Simulation summary

Crystal, Case, Method, Remark, Core-level O 1s binding-energy shift (relative to its element's mean in the defect-free film) [eV]
low-density a-InGaZnO4 (ρ = 5.24 g/cm³), "O atom (of a hydroxyl; neighbours In at 2.17 Å (which has 6 O), In at 2.17 Å (6 O); H at 0.973 Å; 0.97 Å from the defect) at interstitial H (charge +1; as a hydroxyl; nearest metals In at 2.4 Å, In at 2.6 Å, Ga at 2.9 Å, Ga at 3.0 Å and Zn at 3.2 Å)", HSE06 ΔSCF on r²SCAN geometries, "a learned potential made the glass; without the cell's charged background, about 0.2 eV higher per unit of positive charge", 1.46